Task: estimate the rev-vdW-DF2 result for rhombohedral graphite (C) (biaxially strained by +1% in the (0001) plane).
Answer: lowest optical phonon at the zone centre (negative if imaginary) 852.8 cm⁻¹

Q: What does r2SCAN give for cubic Na₂O [Pn3̄m]?
A: The lowest optical phonon at the zone centre (negative if imaginary) is -43.41 cm⁻¹.

Q: What does CHGNet 0.3.0 (machine-learned potential) give for trigonal ZnCdTe₂ [P3m1] (biaxially strained by +0.75% in the (0001) plane)?
A: The lowest optical phonon at the zone centre (negative if imaginary) is 17.07 cm⁻¹.

Q: What does PBE+D3(BJ) give for monoclinic MgH₄ZnO₄ [P2/m] (biaxially strained by -2.4% in the (100) plane)?
A: The lowest optical phonon at the zone centre (negative if imaginary) is 114.7 cm⁻¹, the mean electronic relative permittivity is 2.992 and the long-wavelength refractive index (mean over directions) is 1.730.

Q: What does PBE give for hexagonal LuH₂Cl [P6/mmm]?
A: The lowest optical phonon at the zone centre (negative if imaginary) is 37.83 cm⁻¹.

Q: What does MEAM (force field) give for monoclinic NiCoFeMn [P2/m]?
A: The lowest optical phonon at the zone centre (negative if imaginary) is 115.1 cm⁻¹.

Q: What does PBEsol give for rutile TiO2 [P42/mnm] (-2.4% biaxial strain in the (100) plane)?
A: The lowest optical phonon at the zone centre (negative if imaginary) is 115.3 cm⁻¹, the mean electronic relative permittivity is 7.833 and the long-wavelength refractive index (mean over directions) is 2.799.
Experimentally, unstrained TiO2 (rutile, P42/mnm) has an electronic permittivity of 7.3 (square of refractive index) and a refractive index of 2.616 (at 589 nm, lower of two principal indices).

Task: estimate the PBE result for tetragonal LiKTe [P4/nmm] (biaxially strained by +1% in the (001) plane).
Answer: lowest optical phonon at the zone centre (negative if imaginary) 67.82 cm⁻¹

Q: What does PBEsol give for trigonal HgCd₃S₄ [P3m1]?
A: The lowest optical phonon at the zone centre (negative if imaginary) is 26.94 cm⁻¹.

Task: estimate the PBE result for trigonal Cr₂NaK₃O₈ (uniaxial strain ∥ [0001]: -3%, transverse dimensions constant).
Answer: lowest optical phonon at the zone centre (negative if imaginary) 28.49 cm⁻¹, mean electronic relative permittivity 2.772, long-wavelength refractive index (mean over directions) 1.665 and birefringence (extraordinary less ordinary index) 0.018
Experiment gives unstrained Cr2NaK3O8 (hexagonal, P-3m1) a refractive index of 1.7278 (at 589 nm, in the basal plane).

Task: estimate the SevenNet-l3i5 (machine-learned potential) result for tetragonal Nb₂PbCaO₆ [P4/mmm].
Answer: lowest optical phonon at the zone centre (negative if imaginary) -88.52 cm⁻¹

Q: What does PBEsol give for tetragonal Nb₂SrCaO₆ [P4/mmm]?
A: The lowest optical phonon at the zone centre (negative if imaginary) is -80.16 cm⁻¹.

Q: What does r2SCAN give for In3SbP2 [I-4m2] (-1% biaxial strain in the (110) plane)?
A: The lowest optical phonon at the zone centre (negative if imaginary) is 44.26 cm⁻¹.

Task: estimate the MACE-MPA-0 (machine-learned potential) result for tetragonal PbGeTi₂O₆ [P4/mmm].
Answer: lowest optical phonon at the zone centre (negative if imaginary) -227.7 cm⁻¹

Task: estimate the PBEsol result for trigonal SnSi₃C₄ [P3m1].
Answer: lowest optical phonon at the zone centre (negative if imaginary) 114.1 cm⁻¹ and mean electronic relative permittivity 7.842

Task: estimate the PET-MAD-S 1.6 (machine-learned potential) result for InGaSb2 [P3m1].
Answer: lowest optical phonon at the zone centre (negative if imaginary) 41.68 cm⁻¹

Task: estimate the PET-OMat-S (machine-learned potential) result for trigonal Mn₃ZnTe₄ [P3̄m1].
Answer: lowest optical phonon at the zone centre (negative if imaginary) 41.08 cm⁻¹

Task: estimate the r2SCAN result for tetragonal Mn₂CsP₂ [I4/mmm] (remark: doubtful: the run may have ended in a false, metastable or unconverged electronic or spin state).
Answer: lowest optical phonon at the zone centre (negative if imaginary) 69.91 cm⁻¹

Task: estimate the PBEsol+D3 result for a 2D sheet of GaSe (biaxial strain ε∥ = +2.25%).
Answer: lowest optical phonon at the zone centre (negative if imaginary) 54.40 cm⁻¹

Q: What does PBEsol give for NaLiH2 [P4/mmm] (remark: doubtful)?
A: The lowest optical phonon at the zone centre (negative if imaginary) is 150.2 cm⁻¹.

Task: estimate the PET-OMat-S (machine-learned potential) result for rhombohedral ZnPtOSe [R3m].
Answer: lowest optical phonon at the zone centre (negative if imaginary) 77.54 cm⁻¹

Q: What does PBE give for trigonal Cd₂CaAs₂ [P3̄m1] (+3% biaxial strain in (0001), no Poisson relaxation)?
A: The lowest optical phonon at the zone centre (negative if imaginary) is 56.46 cm⁻¹.

Q: What does SevenNet-0+D3(BJ) (machine-learned potential) give for 1T-HfSe2 [P-3m1] (-0.75% biaxial strain in the (0001) plane)?
A: The lowest optical phonon at the zone centre (negative if imaginary) is 103.8 cm⁻¹.

Q: What does PET-OMat-S (machine-learned potential) give for trigonal ZnCdO₂ [P3m1] (+2% biaxial strain in (0001), no Poisson relaxation)?
A: The lowest optical phonon at the zone centre (negative if imaginary) is 78.45 cm⁻¹.